First-principles data

amorphous In-Ga oxide (In:Ga = 3:1), O atom (bonded to 3 In and 1 Ga at 1.90 to 2.35 Å), defect-free, quenched sample 8; LAK on r2SCAN geometries (remark: such values missed their lab check; a learned potential made the glass); ¹⁷O quadrupolar coupling constant C_Q: 1.36 MHz
amorphous InGaZnO_x (In/Ga/Zn molar ratio 10/1/1), O atom (bonded to 2 In and 1 Zn; 3.59 Å from the defect) at an O vacancy with one H 2.3 Å away (charge -1; as H on metal; the missing O was bonded to 3 In; the metals nearest to the vacant site are In at 1.5 Å, In at 1.9 Å, In at 2.3 Å, In at 3.1 Å and In at 3.5 Å); LAK on r2SCAN geometries (remark: such values missed their lab check; a learned potential made the glass; it may ionize in a larger cell; metals trap two of the electrons, and in HSE06 such forms are almost never as stable as charge +1); ¹⁷O quadrupolar coupling constant C_Q: 3.55 MHz
amorphous Ga-Zn oxide (Ga:Zn = 1:1), O atom (bonded to 1 Ga and 3 Zn; 2.56 Å from the defect) at interstitial H (charge -1; as H on metal; nearest metals Zn at 1.7 Å, Zn at 1.8 Å, Zn at 2.3 Å, Zn at 2.4 Å and Zn at 2.7 Å); HSE06 on r2SCAN geometries (remark: such values missed their lab check; a learned potential made the glass; usually not the lowest form at this charge; includes a lasting rearrangement of the glass); ¹⁷O quadrupolar coupling constant C_Q: 3.47 MHz
In-Zn-O in the amorphous phase (In:Zn at. ratio 1:5), O atom (bonded to 1 In and 3 Zn at 1.91 to 2.16 Å), defect-free quenched configuration #6; LAK on r2SCAN geometries (remark: such values missed their lab check; a learned potential made the glass); ¹⁷O quadrupolar coupling constant C_Q: -0.69 MHz
Ga-Zn-O in the amorphous phase (Ga:Zn at. ratio 5:1), O atom (bonded to 3 Ga and 1 Zn at 1.88 to 2.28 Å), defect-free quenched configuration #5; r2SCAN with semicore states (remark: such values missed their lab check; a learned potential made the glass; the sign means little, as η is near 1); ¹⁷O quadrupolar coupling constant C_Q: 3.18 MHz
amorphous In2O3, O atom (bonded to 4 In at 2.08 to 2.29 Å) (the higher in coupling of 2 such), defect-free, quenched sample 6; r2SCAN with semicore states (remark: such values missed their lab check; a learned potential made the glass); ¹⁷O quadrupolar coupling constant C_Q: 2.25 MHz
amorphous In-Zn oxide (In:Zn = 1:1), O atom (bonded to 3 In and 1 Zn at 1.96 to 2.23 Å), defect-free, quenched sample 5; LAK on r2SCAN geometries (remark: such values missed their lab check; a learned potential made the glass); ¹⁷O quadrupolar coupling constant C_Q: -1.56 MHz
In-Ga-O in the amorphous phase (In:Ga at. ratio 1:5), O atom (bonded to 1 In and 2 Ga; 2.69 Å from the defect) at an O vacancy with one H 3.0 Å away (charge -1; as H on metal; the missing O was bonded to 3 Ga; the metals nearest to the vacant site are Ga at 1.4 Å, Ga at 1.7 Å, Ga at 2.2 Å, Ga at 3.5 Å and Ga at 3.5 Å); r2SCAN (remark: such values missed their lab check; a learned potential made the glass; metals trap two of the electrons, and in HSE06 such forms are almost never as stable as charge +1; includes a lasting rearrangement of the glass); ¹⁷O quadrupolar coupling constant C_Q: 5.98 MHz; EFG asymmetry parameter η: 0.17